First-principles data

compound  space group  case  method  result
NbWTe4  P2/m  -  r²SCAN+rVV10  density of electronic states g(E) within roughly 0.2 eV on either side of the Fermi level 0.499 states/eV per atom; G<sub>VRH</sub> 27.90 GPa; Young's modulus (Voigt–Reuss–Hill average) 66.66 GPa; Poisson's ratio (Hill) 0.195
YPdLi4  F-43m  -  r²SCAN+SOC  density of electronic states g(E) within roughly 0.2 eV on either side of the Fermi level 0.826 states/eV per atom
LaRhZnGe2  I-4m2  -  DFT (PBEsol)  intrinsic resistivity at 300 K 54.2 micro-ohm cm
Pd4Sn  Cmmm  -  vdW-DF  volume per atom 19.1 A^3/atom
AlGa<sub>2</sub>P<sub>2</sub>Sb  Imm2  -  r2SCAN meta-GGA  m<sub>e</sub>* 0.21 m_e
ZnN<sub>6</sub>  C2  -2.4% biaxial strain parallel to (001)  HSE06 hybrid DFT  calculated band-gap energy 4.79 eV
InTlRb<sub>2</sub>Br<sub>4</sub>  P2/m  -  GW (G0W0 from r²SCAN)  calculated band-gap energy 4.59 eV
Ga<sub>3</sub>AuSc<sub>2</sub>  P3m1  -  PET-MAD-S 1.6 (machine-learned potential)  E<sub>form</sub> -0.73 eV per atom
Mg2Cd3SeS4  Cm  -  optPBE-vdW  volume per atom 25.7 A^3/atom
Cd4Mg2STe5  P3m1  -  r2SCAN meta-GGA  volume per atom 32.9 A^3/atom
ZrSi<sub>2</sub>C<sub>3</sub>  Imm2  -  HSE06 hybrid DFT  a-axis length 3.206 Å; cell length b 9.908 Å; unit-cell edge length c 4.556 Å; density 4.210 g cm⁻³; mean nearest-neighbour (NN) spacing 1.926 Å; shortest Zr–neighbor distance in the first coordination shell 2.145 Å
delta-Pd2Al3  P-3m1  at 3 GPa  r²SCAN+SOC  density of electronic states g(E) within roughly 0.2 eV on either side of the Fermi level 0.212 states/eV per atom
Ru<sub>2</sub>Ti  Fd-3m  -  AM05  E<sub>form</sub> -0.13 eV per atom
GaIn<sub>2</sub>Co<sub>3</sub>Sc<sub>6</sub>  Cmmm  -  PBEsol+DMFT  calculated band-gap energy 0.00 eV
Sc<sub>2</sub>Ba<sub>2</sub>O<sub>5</sub>  C2/m  -  DFT-LDA  calculated band-gap energy 3.59 eV
AlIrCuTa  Pmmm  -  DFT (PBEsol)  bulk elastic modulus 208 GPa